DFT results

HSE06 on r2SCAN geometries gives an In atom (bonded to 5 O; 3.16 Å from the defect) at an O vacancy (charge 0; the missing O was bonded to 1 In, 1 Ga and 1 Zn; nearest metals Ga at 1.5 Å, Zn at 1.6 Å, In at 2.1 Å, In at 3.2 Å and In at 3.4 Å) in amorphous phase of In-Ga-Zn-O with 4:2:3 cation stoichiometry (remark: such values missed their lab check, which had only other elements; a learned potential made the glass; the sign means little, as η is near 1) a ¹¹⁵In quadrupole coupling C_Q (eQV_zz/h) of 213 MHz.
r2SCAN + Boltzmann transport gives Cl/Mo(100) (bcc) with one Cl adatom per cell (in-plane cell area 159 Å²) (remark: this method missed its lab check; the bare face reconstructs in this cell) a drift-momentum loss fraction 1 − p on electron scattering (specular = 0) of 0.687, a resistivity size-effect coefficient per surface, Δρ × t, thick-film limit of 8.79 μΩ cm nm, a diffuse scattering cross-section per defect, σ_diff of 8.7 Å² and a Δ(ρt) relative to the clean surface, per defect per nm² of 1.11 μΩ cm nm.
LAK on r2SCAN geometries predicts that an In atom (bonded to 5 O and 1 H; to 5 O without the defect; 2.07 Å from the defect) at interstitial H (charge -1; as H on metal; nearest metals In at 1.8 Å, In at 2.1 Å, In at 3.1 Å, In at 3.5 Å and In at 3.7 Å) in amorphous In-Ga-O with In:Ga = 3:1 (remark: such values missed their lab check, which had only other elements; a learned potential made the glass; usually not the lowest form at this charge) has a ¹¹⁵In quadrupole coupling C_Q (eQV_zz/h) of -137 MHz.
r2SCAN+rVV10 on r2SCAN geometries predicts that an extra Al atom in amorphous CaMgSi2O6 (charge +3, Fermi level at mid-gap, mean over cells' lowest sites) (remark: not checked against measurements; a learned potential made the glass) has a solution energy relative to bulk Al of -2.47 eV and a solution energy relative to a free Al atom of -6.21 eV.
LAK on r2SCAN geometries gives an O atom (bonded to 2 In and 1 Ga; 3.56 Å from the defect) at an O vacancy (charge +2; the missing O was bonded to 2 In, 1 Ga and 1 Zn; nearest metals Ga at 2.1 Å, Zn at 2.4 Å, In at 2.4 Å, In at 2.6 Å and Ga at 3.2 Å) in amorphous phase of In-Ga-Zn-O with 2:1:2 cation stoichiometry (remark: such values missed their lab check; a learned potential made the glass) a ¹⁷O quadrupole coupling constant (C_Q) of 5.79 MHz.
rev-vdW-DF2 predicts that S-doped ferromagnetic Co(0001) (one Co site substituted, 4.0 Å below the surface) (remark: this method missed its lab check on pure metals) has a substitution energy E_sub with μ_S = E(H2S) − E(H2) in the gas phase and μ_Co from FM bulk Co of 0.50 eV.
PBEsol gives the Σ33 (714)[11-2] symmetric tilt grain boundary in CsCl-type NiAl (remark: not checked against measurements) an excess energy of the grain boundary per unit area of 1.261 J/m².
B2GP-PLYP-D3(BJ)//ωB97X-D3(BJ) predicts that gaseous MgCl(NEt2) (name: chloro(diethylamido)magnesium) (remark: not checked against measurements) has a vertical ionization potential of 7.67 eV, an IE_ad of 7.41 eV, an EA (adiabatic) of 0.55 eV and an E(neutral) − E(anion) at the anion's equilibrium geometry of 1.50 eV.
CCSD(T)//PBE0-D3(BJ) gives the gas-phase reaction SnMe3(NEtMe) → SnMe3 + NEtMe (remark: not checked against measurements) a BDE at 298 K of 273.1 kJ/mol.
r2SCAN on HSE06 geometries gives a V_Al center in alpha-alumina (charge -2, spin 1/2, about C1 symmetry, nucleus: O with 3 Al at 1.87 to 1.99 Å, with the most spin) a ¹⁷O NQCC of -11.0 MHz and a Voronoi spin population of the atom of 0.697 electrons.
r2SCAN+rVV10 gives MoCl5 adsorbed on amorphous SiO2 with 4.1 F per nm² (1.45 nm² cell) (remark: one patch of a glass that a learned potential made; the slab has a lower form) a difference in cell dipole moment, after minus before adsorption (positive if its positive end points outward) of 0.23 e Å, a zero-point vibrational energy correction to E_ads of 0.03 eV and a molar entropy of adsorption (harmonic) at 250 °C and 1 bar of -177 J/(mol K).
HSE06 predicts that the Al_Hf–F_i center in m-hafnium oxide (charge -1, spin 1/2, about C1 symmetry, nucleus: O with 1 O at 2.07 Å and 3 Hf at 2.08 to 2.16 Å, 2.07 Å from the atom with the most spin) (remark: this charge is never the stable one) has a p-projected spin magnetization within the atom's PAW sphere of 0.309 electrons.